DFT results

When a surface W atom (bonded to H and 10 W; level with the adsorbate-free surface's top heavy atom) beside intact adsorbed acetone on bare W(110) (coverage 0.88 per nm²) is calculated with PBEsol ΔSCF on r²SCAN+rVV10 geometries (remark: its lab check passed, but had no case like this), the core-level W 4f7/2 binding energy (from the Fermi level, calibrated to one measured line) is 31.18 eV and the core-level W 4f7/2 binding-energy shift (relative to the substrate's own line) is -0.21 eV.